alpha-Al2O3 in R-3c, vacancy of O, charge -1, spin 1/2, about C1 symmetry; DD-PBE0 on HSE06 geometries (remark: this charge is never the stable one); net spin on all the Al atoms: 0.70 electrons; net spin on all the O atoms: 0.30 electrons